Computed values

Formula, Space group, Case, Method, Remark, Common logarithm of the vacancy content per matrix atom that puts half of the N in N–vacancy complexes at 100 °C, Common logarithm of the vacancy content per matrix atom that puts half of the N in N–vacancy complexes at 400 °C, Common logarithm of the vacancy content per matrix atom that puts half of the N in N–vacancy complexes at 800 °C
V2AlC (vanadium aluminum carbide), "P63/mmc, No. 194", nitrogen trapped by the carbon vacancy, r2SCAN, not checked against measurements, -42.7, -24.0, -15.3
WSi2 (tungsten disilicide), "I4/mmm, No. 139", nitrogen trapped by the silicon vacancy, r2SCAN+rVV10 on rescaled r2SCAN geometries, not checked against measurements, -25.8, -14.4, -9.1